Calculated properties

Calculations on an O atom (neighbours Zn at 1.93 Å (which has 4 O), In at 2.08 Å (5 O), In at 2.19 Å (6 O)) in amorphous mixed oxide of indium, gallium and zinc in the atomic proportions 5:1:6 (melt-quench model no. 3, without defects, 1 eV smearing, energy calibration from the experimental ZnO peak position) with r2SCAN with half a core hole (remark: not checked against measurements; a learned potential made the glass) yield a σ_peak (O K-edge absorption, 1st of 3 peaks) of 0.77 Mb, an oxygen K-edge photoabsorption cross section at peak 2 of 3 of 0.93 Mb and an O K-edge XANES peak cross-section (peak 3 of 3) of 0.50 Mb.